With GGA-PBEsol, we obtain for K<sub>3</sub>F<sub>2</sub>Br [Immm] (+1.5% axial strain in the [100] direction) an ε(0) of 6.0.

With r²SCAN, we obtain for CTiV [P3m1] ((3+3) SL) an atomic volume of 11.9 A^3/atom.